c-In$_{2}$O$_{3}$, Ag$_{In}$, defect charge -1, S = 1/2, In position (6 × O, d$_{avg}$ = 2.19 Å), ~C2 point symmetry; PBEsol on HSE06 geometries; net unpaired spin on all silver atoms combined: 0.43 electrons; net unpaired spin on all indium atoms combined: 0.01 electrons; net unpaired spin on all oxygen atoms combined: 0.56 electrons
cubic diamond (C), Ag$_{C}$, +2 charge state, S = 1/2, near-C3v symmetry; HSE06; net unpaired spin on all silver atoms combined: 0.13 electrons; net unpaired spin on all carbon atoms combined: 0.87 electrons